Calculations on an indium–niobium defect pair (In_Hf–Nb_Hf) in monoclinic hafnium oxide (net spin 1 μB at charge +1 and 0 μB at charge 0) with DD-r2SCAN (remark: such values missed their lab check) yield an E_em for electron capture at q = +1 (vertical, if radiative) of 4.34 eV.
With binary-encounter-Bethe (BEB) theory on G0W0 levels//ωB97X-D3(BJ), we obtain for gaseous MoF(OH) (name: fluoro(hydroxo)molybdenum) (remark: not checked against measurements) an electron-impact total ionization cross section (TICS) at 10 eV of 0.271 Å², an electron-impact total ionization cross section (TICS) at 12 eV of 0.782 Å², an electron-impact total ionization cross section (TICS) at 15 eV of 1.78 Å², an electron-impact total ionization cross section (TICS) at 20 eV of 3.63 Å², an electron-impact total ionization cross section (TICS) at 30 eV of 6.08 Å² and an electron-impact total ionization cross section (TICS) at 50 eV of 8.18 Å².
With r2SCAN-D4//ωB97X-D3(BJ), we obtain for the gas-phase ligand exchange WH3Cl3 + SiH4 → WH4Cl2 + SiH3Cl (remark: not checked against measurements) an enthalpy of activation at 298 K (singlet pathway, from separated reactants) of 62.0 kJ/mol.
With ωB97M-V/SMD//B3LYP-D4, we obtain for water attack on cluster-modeled SiGe (GeH2(SiH3)-OH) with Ge-O bond rupture in aqueous solution (3 further explicit waters, in pure water, associative path) (remark: this method missed its lab check) a relative electronic energy of the pre-reactive complex (separated reactants set to zero) of -28.2 kJ/mol, an E_el(TS1) − E_el(separated reactants) for Ge–O bond formation with 2 H transfers of 61.3 kJ/mol, an electronic energy ΔE of the addition intermediate referenced to the free reactants of 62.3 kJ/mol, an electronic energy of the second transition state (Ge–O bond breaking with 2 hydrogen transfers) with respect to the isolated reactants of 61.5 kJ/mol and a product complex (PC) electronic energy relative to infinitely separated reactants of -28.9 kJ/mol.
Calculations on the removal of one surface atom as RhF3(g) on initially unpassivated rhodium (100) surface with fluorine adsorbed to an areal density of 3.5 atoms/nm² (1.15 nm² cell) with rev-vdW-DF2//r2SCAN+rVV10 (remark: not checked against measurements; an upper bound) yield an energy of removal at the most favourable site found, using surface ligands where any are needed of 5.91 eV.
Calculations on the gas-phase protolysis HfHCl3 + H2 → HfH2Cl2 + HCl with ωB97X-D3(BJ) yield a new Hf–H bond length in the first product of 1.84 Å, a MBO of the newly formed Hf–H bond in product 1 of 0.97, a Hirshfeld charge q(Hf) in the first product of 0.69 e, a distance between the newly bonded H and Cl atoms in the second product of 1.28 Å and a H–Cl Mayer bond order in the second product (new bond) of 0.99.
Calculations on aqueous [Ge(C2H5NO2)(OH)(H2O)]⁺ (trigonal pyramidal, singlet, ligand bound by 1 carboxyl O, protonated at amine N; ligand, in any protonation state: glycinate) with ωB97M-V/SMD//B3LYP-D4 with no outer waters yield a q_IAO(Ge) of 0.94 e, a total IAO charge on the glycinate ligand of 0.42 e, an IAO partial charge of the OH ligand of -0.49 e, a q_IAO(H2O ligand) of 0.14 e and a highest IAO charge on any H atom of 0.430 e.
With B2GP-PLYP-D3(BJ)//ωB97X-D3(BJ), we obtain for the gas-phase dissociative electron attachment e⁻ + Cr(C2Me2)(CO)4 → Cr(C2Me2)(CO)3⁻ + CO (C2Me2: 2-butyne) (remark: not checked against measurements; the double hybrid and the other functionals disagree; spin-contaminated) a thermochemical threshold at 0 K of 0.63 eV.
Calculations on an H-occupied O vacancy in amorphous In-Ti oxide with In:Ti = 5:1 (mean over sites) with HSE06 + transition-state theory with r2SCAN prefactors (remark: a learned potential made the glass; not checked against measurements; in r2SCAN it would probably ionise first at some sites) yield an order of magnitude (log10) of the per-second rate of the lowest-barrier hop from H on metal to hydroxyl at 100 °C, charge +1 of -0.8, an order of magnitude (log10) of the per-second rate of the lowest-barrier hop from H on metal to hydroxyl at 250 °C, charge +1 of 3.2 and an order of magnitude (log10) of the per-second rate of the lowest-barrier hop from H on metal to hydroxyl at 400 °C, charge +1 of 5.4.
Calculations on a Ti atom (in C6H14O2Ti; bonded to 2 O, and to 2 O of the surface) of the adsorbed product of the step O-H* + O-Ti(OiPr)3* → (O)2Ti(OiPr)2* + iPrOH (earlier: Ti(OiPr)4 binds at O-H and loses OiPr as iPrOH) on amorphous InGaZnO4 surface with OH at an areal density of 6.9 nm⁻² (coverage 0.86 per nm²) with PBEsol ΔSCF on r2SCAN+rVV10 geometries (remark: its lab check passed, but had no case like this; one small patch, and a learned potential made the glass; the surface is metastable, as it has a lower form; its calibration, in a metal, may not carry over; the product may have lower forms; less sure for a transition metal in a compound) yield a Ti 2p3/2 binding energy (referenced to the vacuum level of the adsorbate-free surface, calibrated to one measured line) of 461.39 eV.
With DD-PBE0 on HSE06 geometries, we obtain for a gallium–vacancy defect pair (Ga_As–v_As) in zinc blende gallium arsenide (charge 0, spin 1/2, about C1 symmetry, nucleus: As with 4 Ga at 2.45 to 2.47 Å, 4.21 Å from the atom with the most spin) an integrated spin magnetization in the atom's Voronoi volume of 0.024 electrons.
With DD-PBE0 on HSE06 geometries, we obtain for a fluorine–manganese defect pair (F_N–Mn_Ga) in alpha-gallium nitride (charge +2, spin 2, about Cs symmetry, nucleus: Mn with 3 N at 1.90 to 1.92 Å and 1 F at 2.29 Å, part of the defect and with the most spin) an integrated spin magnetization in the atom's Voronoi volume of 3.820 electrons.